DFT results

RPBE run on CdTe (cadmium(II) telluride) (space group F-43m, no. 216), in compression along [111], other stresses relaxed finished: compressive true stress σ_true at 24% compressive strain = 8.17 GPa
RPBE run on PtAl2 (platinum dialuminide) (space group Fm-3m, no. 225), fluorite-type structure, in compression along [111], other stresses relaxed (remark: past the first instability in r2SCAN) finished: compressive true stress σ_true at 20% compressive strain = 23.7 GPa, compressive true stress σ_true at 22% compressive strain = 25.0 GPa, compressive true stress σ_true at 23% compressive strain = 24.7 GPa, compressive true stress σ_true at 24% compressive strain = 23.9 GPa